Simulation summary

HSE06 ΔSCF on r2SCAN+rVV10 geometries run on bare GaAs (110) substrate, surface As atom (bonded to 3 Ga, and to Si of the adsorbate; 0.4 Å below the adsorbate-free surface's top heavy atom) beside reacted SiCl4 (split into Cl3Si (on As) and Cl (on Ga)), adsorbate coverage of 0.74 per nm² (remark: its lab check passed, but had no case like this; its calibration, in a metal, may not carry over; other products may be lower) finished: binding energy Eb of the arsenic 3d5/2 level with respect to the vacuum level of the surface without adsorbates (calibrated to one measured line) = 46.41 eV